Simulation summary

According to PET-OMAD-S (machine-learned potential), CdZn3Se2STe (space group Cm) has an atomic volume of 24.3 Å3/atom.

At the GGA-PBEsol level, trigonal ordered PbGe₀.₅Sn₀.₅ (space group P3m1) shows an atomic volume of 34.7 Å3/atom.

According to LDA, cubic ordered Sn₀.₅Ge₀.₅ (space group F4̄3m) (-1.5% isotropic strain within the (110) plane) has an atomic volume of 27.1 Å3/atom.

At the vdW-DF3-opt2 level, orthorhombic ordered BaSe₀.₂₅Te₀.₇₅ (space group Pmmm) shows an atomic volume of 41.2 Å3/atom.

At the LDA level, cubic InSn₃O (space group Pm3̄m) (-2% isotropic strain within the (001) plane) shows an atomic volume of 21.4 Å3/atom.

At the rMS-RPBEl level, orthorhombic InFe₂B₂ (space group Cmmm) (remark: not the ground state) shows an atomic volume of 10.4 Å3/atom.

According to HSE, Ru2Ni3Ag (space group P4/mmm) has an atomic volume of 12.5 Å3/atom.

At the HSE level, monoclinic ZrHfCa₂Sb₃P (space group Pm) shows an atomic volume of 26.2 Å3/atom.

At the vdW-DF3-opt2 level, TeS2 (space group R-3m) shows an atomic volume of 24.8 Å3/atom.

At the PET-MAD-S 1.6 (machine-learned potential) level, tetragonal Pd₂KP₂ (space group I4/mmm) shows an atomic volume of 21.2 Å3/atom.

At the LDA+U level, rhombohedral La₂MgSiO₆ (space group R3̄) shows an atomic volume of 10.6 Å3/atom.

According to r2SCAN-L, orthorhombic Pt₄MoHf (space group Pmmm) has an atomic volume of 16.2 Å3/atom.

According to HSE, tetragonal Ge₃SnSeTe₃ (space group P4/mmm) has an atomic volume of 27.0 Å3/atom.

At the r²SCAN level, cubic GaAlMn₆N₂ (space group Fm3̄m) shows an atomic volume of 12.2 Å3/atom.

According to PET-OMat-S (machine-learned potential), cubic SnInAg₆ (space group Fm3̄m) has an atomic volume of 19.2 Å3/atom.

At the LDA level, tetragonal Y₂SiSe (space group I4₁/amd) shows an atomic volume of 22.9 Å3/atom.

At the r²SCAN level, trigonal WPtCaO₆ (space group P312) shows an atomic volume of 13.0 Å3/atom.

At the r²SCAN level, CaZnPN (space group P4/nmm) shows an atomic volume of 15.6 Å3/atom.

According to GGA-PBEsol, monoclinic GaBP₂ (space group Cm) has an atomic volume of 15.3 Å3/atom.

According to r²SCAN, monoclinic Au₄Sr₃BaSb₄ (space group C2/m) has an atomic volume of 29.0 Å3/atom.

According to vdW-DF-C09, Hf3Te2 (space group I4/mmm) (+1.5% biaxial strain in the (001) plane) has an atomic volume of 24.3 Å3/atom.

According to SCAN+rVV10, trigonal Pt₃Ti₃Ge₂Si (space group P3m1) has an atomic volume of 16.9 Å3/atom.

At the GGA-PBEsol level, trigonal SnCdMgS₃ (space group P3m1) shows an atomic volume of 20.3 Å3/atom.

At the r2SCAN+rVV10 level, monoclinic ScBr₂I (space group C2/m) shows an atomic volume of 30.1 Å3/atom.